First-principles data

Within DD-PBE0 on HSE06 geometries, an Al substitutional on B complexed with a N-on-B antisite (Al<sub>B</sub>–N<sub>B</sub>) in h-BN in P6<sub>3</sub>/mmc (at the measured lattice, charge -1, spin 1/2, about C1 symmetry, nucleus: N with 3 B at 1.43 to 1.48 Å, 1.48 Å from the atom with the most spin, the higher in isotropic coupling's size of 2 such) (remark: this charge is never the stable one; a lower, rearranged state exists) is found to have an isotropic ¹⁴N hfcc of 10.2 MHz, a nitrogen-14 anisotropic hyperfine parameter (A∥ − a)/2 of 2.24 MHz, a ¹⁴N quadrupole coupling constant e²qQ/h of -0.54 MHz and a Voronoi spin population of the atom of 0.046 electrons.
A Fe substitutional on Ga complexed with the N self-interstitial (Fe<sub>Ga</sub>–N<sub>i</sub>) in hexagonal GaN (charge +2, spin 2, about C1 symmetry, nucleus: N with 1 N at 1.18 Å, 1 Fe at 1.96 Å and 1 Ga at 2.00 Å, part of the defect, 1.96 Å from the atom with the most spin) was studied in hybrid DFT (HSE06) (remark: may be spin-contaminated), where its isotropic ¹⁴N hfcc equals 3.34 MHz, its nitrogen-14 anisotropic hyperfine parameter (A∥ − a)/2 equals -2.32 MHz, its ¹⁴N quadrupole coupling constant e²qQ/h equals 4.31 MHz, its electric field gradient asymmetry parameter equals 0.37, its Voronoi spin population of the atom equals -0.172 electrons and its s-projected spin magnetization within the atom's PAW sphere equals 0.001 electrons.
Within DD-PBE0 on HSE06 geometries, a S substitutional on N complexed with an Al vacancy (S<sub>N</sub>–V<sub>Al</sub>) in wurtzite AlN in P6<sub>3</sub>mc (charge -1, spin 1/2, about C1 symmetry, nucleus: N with 4 Al at 1.88 to 1.90 Å, 2.89 Å from the atom with the most spin, the lower in isotropic coupling's size of 2 such) is found to have an isotropic ¹⁴N hfcc of 3.64 MHz, a nitrogen-14 anisotropic hyperfine parameter (A∥ − a)/2 of 1.84 MHz, a ¹⁴N quadrupole coupling constant e²qQ/h of -0.04 MHz and a Voronoi spin population of the atom of 0.031 electrons.
A B substitutional on Si complexed with a Ge substitutional on Si (B<sub>Si</sub>–Ge<sub>Si</sub>) in beta-Si<sub>3</sub>N<sub>4</sub> (charge 0, spin 1/2, about Cs symmetry, nucleus: N with 1 B at 1.58 Å and 2 Si at 1.73 Å, 2.59 Å from the atom with the most spin, mean of 2 alike) was studied in DD-PBE0 on HSE06 geometries, where its isotropic ¹⁴N hfcc equals 3.25 MHz, its nitrogen-14 anisotropic hyperfine parameter (A∥ − a)/2 equals 1.70 MHz, its ¹⁴N quadrupole coupling constant e²qQ/h equals -2.57 MHz and its Voronoi spin population of the atom equals 0.027 electrons.